According to r2SCAN+rVV10, Ra₂AsI in No. 166 has a volume of 45.0 Å³ per atom.
According to DFT-r2SCAN, La₃ZnAl₂ in No. 123 has an absorption of a small sphere in water (400 to 700 nm) of 14 μm²/μm³ and an absorption of a small sphere in water (700 to 1350 nm) of 3.6 μm²/μm³.
At the DFT-r2SCAN level, Sr₂NiZn₆Ga in No. 166 shows a mean Bader basin volume (Sr) of 21.2 Å³, a mean Bader basin volume (Ni) of 17.1 Å³, a mean Bader basin volume (Zn) of 19.6 Å³ and a mean Bader basin volume (Ga) of 24.4 Å³.
According to DFT-r2SCAN, Sr2MgRhO5 in Cmc21 has a formation energy of -2.28 eV per atom.
At the r2SCAN+rVV10 level, UHBr₆ in No. 2 shows a volume of 30.6 Å³ per atom.
At the DFT-HSE06 level, SrCaNBr in No. 160 shows a calculated least direct gap of 3.23 eV and a calculated band gap with spin-orbit coupling of 3.22 eV.
According to r2SCAN + SOC, MnZn₂Ga in No. 123 has a magnetic anisotropy constant of 0.071 MJ/m³, a magnetic anisotropy energy of 0.025 meV per magnetic atom, a magnetic anisotropy field of 0.27 T, a magnetic hardness parameter of 0.46, a bound on the energy product of 82 kJ/m³ and a spin magnetisation of 0.65 T.
According to DFT-r2SCAN, Mg₂PdPt in No. 139 has a bulk modulus of 121 GPa.
At the r2SCAN+rVV10 level, ordered Mg₀.₅Cd₀.₅GeAs₂ in No. 82 shows an elastic constant (C11) of 93.8 GPa, an elastic constant (C12) of 48.0 GPa, an elastic constant (C13) of 50.7 GPa, an elastic constant (C33) of 79.0 GPa, an elastic constant (C44) of 41.6 GPa and an elastic constant (C66) of 37.3 GPa.
According to r2SCAN+rVV10, KCeCuTe4 in P4/nmm has a spin polarisation of current of -20 %.
According to r2SCAN+U, CaFeTi2O6 in P42/nmc has an electron density of states mass of 0.64 m_e, an effective density of conduction states at 300 K of 1.3e+19 per cm³, a distance to the next conduction band of its spin of 0.04 eV, a distance to the conduction bottom of the other spin of 0.07 eV, a hole mass of 12 m_e and a hole density of states mass of 5.1 m_e.
According to DFT-HSE06, monoclinic HfO2 in P21/c has a calculated band gap of 5.68 eV. In experiments on it, the band gap is 5.8 eV (monoclinic).